{"compound": "SrRhBi", "space_group": "P21/m", "system": "(010) surface, 9.0 Å film", "method": "r2SCAN", "vacuum work function [eV]": 3.9}
{"compound": "TiCoNiZn", "space_group": "I-4m2", "system": "(100) surface, 3.8 Å film", "method": "HSE06", "vacuum work function [eV]": 4.2}
{"compound": "Fe10Si", "space_group": "C2/m", "system": "(100) surface, 14.9 Å film", "method": "HSE12", "vacuum work function [eV]": 3.9}
{"compound": "tetragonal Ag1 Cu1(100) surface", "space_group": "#129", "system": "8.5 Å film", "method": "vdW-DF-C09", "vacuum work function [eV]": 4.2}